crystal; system; method; remark; transition-state energy relative to the separated reactants [eV]; shift of the transition-state energy by the inhibitor, inhibited less uninhibited surface, each at its best site [eV]
SiOCH, modeled as methylated amorphous SiO2 with 2.8 Si-CH3 and 1.4 OH per nm²; "reaction O-H* + Ru(PhEt)(Et-chd) → O-Ru(PhEt)(Et-chd·H)* (Ru(PhEt)(Et-chd) = (1-ethyl-1,4-cyclohexadiene)(ethylbenzene)ruthenium) at a full inhibitor layer of (dimethylamino)trimethylsilane (bound by SiMe3(NMe2) + H* → SiC3H9* + C2H7N; 0.7 per nm²), 1.45 nm² cell"; r2SCAN+rVV10; "not checked against measurements; a spectator ligand has slipped on or left its metal; one patch of a glass that a learned potential made; the slab may have a lower form"; 1.35; 0.86